Formula	Space group	Functional	Result
kappa-phase Mo4Hf9B	-	r2SCAN+rVV10	Drude plasma frequency for E ∥ a 1.71 eV; unscreened plasma frequency along b 1.71 eV; ωp,c 2.34 eV; maximum directional plasma frequency ωp,max 2.34 eV
GeAsTe2	P4/mmm, no. 123	r2SCAN+rVV10	Drude plasma frequency for E ∥ a 7.72 eV; unscreened plasma frequency along b 7.94 eV; ωp,c 7.94 eV; maximum directional plasma frequency ωp,max 7.94 eV
NbTa3	Fm-3m, no. 225	r2SCAN+rVV10	Drude plasma frequency for E ∥ a 8.82 eV; unscreened plasma frequency along b 8.82 eV; ωp,c 8.82 eV; maximum directional plasma frequency ωp,max 8.82 eV
In2BiS4	Imma, no. 74	r2SCAN+rVV10	Drude plasma frequency for E ∥ a 2.74 eV; unscreened plasma frequency along b 3.61 eV; ωp,c 3.09 eV; maximum directional plasma frequency ωp,max 3.61 eV
Ta3Ca2Li2O10	I4/mmm, no. 139	r2SCAN	Drude plasma frequency for E ∥ a 3.09 eV; unscreened plasma frequency along b 3.09 eV; ωp,c 0.19 eV
In5Te6	R-3m	r2SCAN+rVV10	Drude plasma frequency for E ∥ a 4.86 eV; unscreened plasma frequency along b 4.86 eV; ωp,c 1.96 eV; maximum directional plasma frequency ωp,max 4.86 eV
SnPd2Cs2	R-3m, no. 166	r2SCAN+rVV10	Drude plasma frequency for E ∥ a 4.27 eV; unscreened plasma frequency along b 4.27 eV; ωp,c 1.05 eV; maximum directional plasma frequency ωp,max 4.27 eV
1T-TiTe2	P-3m1	r2SCAN+rVV10	Drude plasma frequency for E ∥ a 3.07 eV; unscreened plasma frequency along b 3.07 eV; ωp,c 1.87 eV; maximum directional plasma frequency ωp,max 3.07 eV
MoHfP	P-62m, no. 189	r2SCAN+rVV10	Drude plasma frequency for E ∥ a 2.12 eV; unscreened plasma frequency along b 2.12 eV; ωp,c 3.32 eV; maximum directional plasma frequency ωp,max 3.32 eV
Tl2Nb3Se6	R32	r2SCAN	Drude plasma frequency for E ∥ a 2.27 eV; unscreened plasma frequency along b 2.27 eV; ωp,c 0.34 eV
Bi5S7	C2/m	r2SCAN+rVV10	Drude plasma frequency for E ∥ a 2.66 eV; unscreened plasma frequency along b 3.40 eV; ωp,c 1.42 eV; maximum directional plasma frequency ωp,max 3.40 eV
3R-TiLiS2	-	r2SCAN+rVV10	Drude plasma frequency for E ∥ a 2.53 eV; unscreened plasma frequency along b 2.53 eV; ωp,c 0.93 eV; maximum directional plasma frequency ωp,max 2.53 eV
Zn2Y2Te	P-6m2, no. 187	r2SCAN+rVV10	Drude plasma frequency for E ∥ a 3.23 eV; unscreened plasma frequency along b 3.23 eV; ωp,c 2.09 eV; maximum directional plasma frequency ωp,max 3.23 eV
Pd8Te	I4/mmm, no. 139	r2SCAN+rVV10	Drude plasma frequency for E ∥ a 4.23 eV; unscreened plasma frequency along b 4.23 eV; ωp,c 4.67 eV; maximum directional plasma frequency ωp,max 4.67 eV
Ba2RhCu	P63/mmc	r2SCAN+rVV10	Drude plasma frequency for E ∥ a 1.76 eV; unscreened plasma frequency along b 1.76 eV; ωp,c 2.51 eV; maximum directional plasma frequency ωp,max 2.51 eV
Sr4GaSi3	Pmm2	r2SCAN	Drude plasma frequency for E ∥ a 2.58 eV; unscreened plasma frequency along b 2.78 eV; ωp,c 0.35 eV